Formula	Space group	Theory	Average DOS within approximately ±0.2 eV of the Fermi level [states/eV per atom]	Mean Fermi speed [10⁵ m/s]
orthorhombic NbRuIrMo	Pmmm	sX-LDA	0.754	7.209